Computed values

Within HSE06, RhTaZr2(110) surface (P4/mmm) (4.6 Å slab) is found to have a theoretical band gap of 0.00 eV.
Within EAM (force field), PtCo2Fe (I-4m2) is found to have a volume of 11.9 Å³/atom.
PtRhLa4Te2 (P2/m) was studied in r2SCAN, where its lattice constant a equals 7.451 Å, its lattice constant b equals 4.304 Å and its lattice constant c equals 8.081 Å.
GaSiGe2C3N (Pm) was studied in RPA@r2SCAN, where its energy of mixing from GaSi3C3N and GaGe3C3N in the Pm structure equals 18.25 meV/atom.